Computed values

formula  symmetry  method  electron band mass [m₀]
AgGaO(SO4)  C2/c  r2SCAN meta-GGA  0.42